First-principles data

1. MoO(NH3)Cl2* → MoOCl2* + NH3* on the Mo/N-terminated β-Mo2N(001) surface: rev-vdW-DF2 r(Mo···N) of the scissile bond in the transition structure 2.50 Å, magnitude of the imaginary vibrational wavenumber at the saddle point, slab kept rigid 139 cm^-1, total net Bader charge of the adsorbed species in the TS geometry -0.95 e, zero-point energy correction to the forward activation energy -0.04 eV
2. reaction Mo((CH3)3CN)2(N(CH3)2)* → Mo((CH3)3CN)(N(CH3)2)* + (CH3)3CN* on Mo(111): rev-vdW-DF2 r(Mo···N) of the scissile bond in the transition structure 2.62 Å, magnitude of the imaginary vibrational wavenumber at the saddle point, slab kept rigid 114 cm^-1, total net Bader charge of the adsorbed species in the TS geometry -1.45 e, zero-point energy correction to the forward activation energy -0.02 eV
3. reaction Mo(CH3C(CH2)(CH3)N)((CH3)3CN)(N(CH3)2)2* → Mo((CH3)3CN)(N(CH3)2)2* + CH3C(CH2)(CH3)N* on Si-terminated hexagonal MoSi2(10-11): rev-vdW-DF2 (remark: the saddle has no imaginary mode on a rigid slab; the barrier may be too low, as DFT didn't follow the whole path) r(Mo···N) of the scissile bond in the transition structure 3.88 Å, total net Bader charge of the adsorbed species in the TS geometry -1.77 e, zero-point energy correction to the forward activation energy -0.05 eV